Formula  Symmetry  System  Functional  Remark  Result  measured
calcium lead sulfide Ca₂PbS₃  P-3m1, trigonal  -  GGA-PBEsol  -  relative permittivity ε_r (electronic contribution, averaged over directions) 6.807; directionally averaged lattice thermal conductivity κ_L at room temperature 2.923 W m⁻¹ K⁻¹; in-plane (⊥ c) lattice thermal conductivity at room temperature 3.234 W m⁻¹ K⁻¹; κ_L along the c axis at room temperature 2.302 W m⁻¹ K⁻¹; average κ_L at room temperature (isotopically pure) 2.943 W m⁻¹ K⁻¹; directionally averaged long-wavelength refractive index 2.609  -
KTlInNbTe₄  I222, orthorhombic  -  GGA-PBEsol  doubtful  relative permittivity ε_r (electronic contribution, averaged over directions) 11.07; directionally averaged long-wavelength refractive index 3.327  -
MgBe₄S₂Se₃  Imm2, orthorhombic  -  r2SCAN+D4  -  relative permittivity ε_r (electronic contribution, averaged over directions) 5.106; directionally averaged long-wavelength refractive index 2.260  -
Rb₄OBrI  I4mm, tetragonal  -  r²SCAN  doubtful  relative permittivity ε_r (electronic contribution, averaged over directions) 2.668; directionally averaged long-wavelength refractive index 1.633  -
cesium scandium selenide CsScSe₂  C2/c, monoclinic  -  GGA-PBEsol  -  relative permittivity ε_r (electronic contribution, averaged over directions) 4.136; directionally averaged long-wavelength refractive index 2.034  -
BaHfV2O8  P-3m1  -  GGA-PBEsol  -  relative permittivity ε_r (electronic contribution, averaged over directions) 3.928; directionally averaged long-wavelength refractive index 1.982; birefringence (n_e − n_o) -0.089; lowest optical-branch frequency at the BZ center (negative for an imaginary mode) -25.68 cm-1  -
SrP₂O₆ (strontium metaphosphate)  C2/m, monoclinic  -  r²SCAN  -  relative permittivity ε_r (electronic contribution, averaged over directions) 3.148; directionally averaged long-wavelength refractive index 1.774  SrP2O6 (amorphous): refractive index 1.5614 (at 546 nm)
Cs₂Te (dicesium telluride)  Pnma, orthorhombic  -  r2SCAN+D3(BJ)  -  relative permittivity ε_r (electronic contribution, averaged over directions) 3.792; directionally averaged long-wavelength refractive index 1.947  -
Sc2YGaN4  R3m  -  LDA  -  relative permittivity ε_r (electronic contribution, averaged over directions) 10.75; directionally averaged long-wavelength refractive index 3.279  -
Ag2B2Se3S  P1  -  r²SCAN  -  relative permittivity ε_r (electronic contribution, averaged over directions) 6.322; directionally averaged long-wavelength refractive index 2.514  -
MgZn5Te2Se4  Cm  -  GGA-PBEsol  doubtful  relative permittivity ε_r (electronic contribution, averaged over directions) 7.499; directionally averaged long-wavelength refractive index 2.738  -
LiCu₂PSe₄  I-42m, tetragonal  -  GGA-PBEsol  doubtful  relative permittivity ε_r (electronic contribution, averaged over directions) 10.66; directionally averaged long-wavelength refractive index 3.265  -
FrRbK₂OBr₂  I4mm, tetragonal  same cell size and shape as FrRbK₂OI₂  GGA-PBEsol  doubtful  relative permittivity ε_r (electronic contribution, averaged over directions) 2.827; directionally averaged long-wavelength refractive index 1.681  -
KB₂SbO₆  R-3, rhombohedral  -  r2SCAN+D3(BJ)  -  relative permittivity ε_r (electronic contribution, averaged over directions) 2.761; directionally averaged long-wavelength refractive index 1.661; birefringence (n_e − n_o) -0.185  -
barium zinc cadmium oxide BaZnCdO₃  Imm2, orthorhombic  -  r²SCAN  -  relative permittivity ε_r (electronic contribution, averaged over directions) 4.602; directionally averaged long-wavelength refractive index 2.145  -
Ca2Y2AgAuTe6  Amm2  +1% biaxial strain in the (001) plane  r²SCAN  doubtful  relative permittivity ε_r (electronic contribution, averaged over directions) 8.870; directionally averaged long-wavelength refractive index 2.978  -
KLiMg2As2  P4mm  -  GGA-PBEsol  doubtful  relative permittivity ε_r (electronic contribution, averaged over directions) 7.685; directionally averaged long-wavelength refractive index 2.772  -
strontium lead selenide Sr₃PbSe₄  P4/mmm, tetragonal  -  GGA-PBEsol  doubtful  relative permittivity ε_r (electronic contribution, averaged over directions) 8.123; directionally averaged long-wavelength refractive index 2.850  -
CsRb₃Sr₂Ca₂As₄  Fmm2, orthorhombic  -  r²SCAN  -  relative permittivity ε_r (electronic contribution, averaged over directions) 5.321; directionally averaged long-wavelength refractive index 2.307  -
KY2NbO6  C2/m  -  r2SCAN+D3(BJ)  -  relative permittivity ε_r (electronic contribution, averaged over directions) 3.824; directionally averaged long-wavelength refractive index 1.955  -
orthorhombic caesium lead bromide  -  -  HLE16  doubtful  relative permittivity ε_r (electronic contribution, averaged over directions) 2.996; directionally averaged long-wavelength refractive index 1.731  -
ordered Si₀.₅Ge₀.₅O₂  I-4, tetragonal  -  r2SCAN+D3(BJ)  -  relative permittivity ε_r (electronic contribution, averaged over directions) 2.406; directionally averaged long-wavelength refractive index 1.551; birefringence (n_e − n_o) 0.011  -
Cs₂Mg₂CuAgSe₄  C2/m, monoclinic  -  GGA-PBEsol  -  relative permittivity ε_r (electronic contribution, averaged over directions) 5.139; directionally averaged long-wavelength refractive index 2.267  -
Ba₃Br₂Cl₄  Amm2, orthorhombic  -  GGA-PBEsol  -  relative permittivity ε_r (electronic contribution, averaged over directions) 3.504; directionally averaged long-wavelength refractive index 1.872  -
CsLiSe  P4/nmm  -  GGA-PBEsol  -  relative permittivity ε_r (electronic contribution, averaged over directions) 4.597; directionally averaged long-wavelength refractive index 2.144; birefringence (n_e − n_o) -0.074  -
Li₃Ti₃Ir₃Sn₂Si  Imm2, orthorhombic  -  r2SCAN+D3(BJ)-ATM  -  relative permittivity ε_r (electronic contribution, averaged over directions) 17.45; directionally averaged long-wavelength refractive index 4.177  -
ScRbO2  P63/mmc  -  GGA-PBEsol  doubtful  relative permittivity ε_r (electronic contribution, averaged over directions) 4.153; directionally averaged long-wavelength refractive index 2.038  -
aluminum tantalum niobium oxide Al₂TaNbO₈  Imm2, orthorhombic  -  GGA-PBEsol  -  relative permittivity ε_r (electronic contribution, averaged over directions) 4.974; directionally averaged long-wavelength refractive index 2.230  -
strontium gallium aluminum sulfide SrGaAlS₄  P4/nbm, tetragonal  -  r2SCAN+D3(BJ)-ATM  -  relative permittivity ε_r (electronic contribution, averaged over directions) 4.531; directionally averaged long-wavelength refractive index 2.129; birefringence (n_e − n_o) 0.143  -
Mg₃BeH₄F₄  C2, monoclinic  -  r2SCAN+D3(BJ)-ATM  -  relative permittivity ε_r (electronic contribution, averaged over directions) 1.779; directionally averaged long-wavelength refractive index 1.334  -
BaSr3Ca2O6  C2/m  -  r²SCAN  -  relative permittivity ε_r (electronic contribution, averaged over directions) 3.608; directionally averaged long-wavelength refractive index 1.899  -
MgSiAs₂ (magnesium silicon arsenide)  Pna2₁, orthorhombic  -  r²SCAN  -  relative permittivity ε_r (electronic contribution, averaged over directions) 8.591; directionally averaged long-wavelength refractive index 2.931  -